Calculated properties

- LaFeTeO6 in P-31c, (0001) surface, on: cation: r2SCAN+U energy of adsorption of CO at a metal or metalloid ion site -0.41 eV
- Mo2O3 in R-3c, (11-20) surface, on: cation: r2SCAN+U energy of adsorption of CO at a metal or metalloid ion site -1.31 eV